DFT results

Crystal; System; Theory; Remark; Binding energy relative to the free atom (positive = bound) [eV]
single Mo atom adsorbed on clean ZrN(100); non-reacted adsorption configuration; r2SCAN+rVV10; this method missed its lab check; 2.69
isolated Rh adatom on Rh(111); non-reacted adsorption configuration; RPBE; the same calculation in r2SCAN+rVV10 missed its lab check; 3.64
a single Ru adatom on hydroxylated α-Al2O3(0001), with 15.3 bridging OH per nm²; unreacted with the surface; rev-vdW-DF2; "the same calculation in r2SCAN+rVV10 missed its lab check; rests on an intact structure that is metastable against reacting with the surface"; 0.83
W_1 on bare monoclinic HfO2(-111); non-reacted adsorption configuration; HSE06+D3(BJ)//r2SCAN+rVV10; "the same calculation in r2SCAN+rVV10 missed its lab check; rests on an intact structure that is metastable against reacting with the surface"; 2.20
a single W adatom on α-cristobalite SiO2(101) with 4.9 Cl per nm²; unreacted with the surface; PBEsol; "the same calculation in r2SCAN+rVV10 missed its lab check; rests on an intact structure that is metastable against reacting with the surface"; 0.19
single Al atom adsorbed on clean MgO(100); non-reacted adsorption configuration; HSE06+D3(BJ)//r2SCAN+rVV10; the same calculation in r2SCAN+rVV10 missed its lab check; 1.52
single magnesium adatom on the hydrogen-terminated (111) surface of silicon (one hydrogen atom per top-layer atom); non-reacted adsorption configuration; rev-vdW-DF2; the same calculation in r2SCAN+rVV10 missed its lab check; 0.14
single ruthenium atom supported on bare α-MoO3(010); non-reacted adsorption configuration; HSE06+D3(BJ)//r2SCAN+rVV10; "the same calculation in r2SCAN+rVV10 missed its lab check; the program warned about an electronic state"; 3.22
adsorbed Co monomer on the clean (001) surface of beta-Mo2N; non-reacted adsorption configuration; RPBE; the same calculation in r2SCAN+rVV10 missed its lab check; 3.18
a single Ru adatom on Mo(110), with half a layer of O in threefold hollows (2×1); including any reaction with the surface; r2SCAN+rVV10; "this method missed its lab check; it reacts with the surface, and a lower structure may well be missing"; 4.69
a single Mg adatom on bare TiN(111), ending in Ti; unreacted with the surface; PBEsol; "the same calculation in r2SCAN+rVV10 missed its lab check; the program warned about an electronic state; the slab's magnetism may be an artefact"; 2.13
a single Au adatom on Ir(111); unreacted with the surface; PBEsol; the same calculation in r2SCAN+rVV10 missed its lab check; 3.36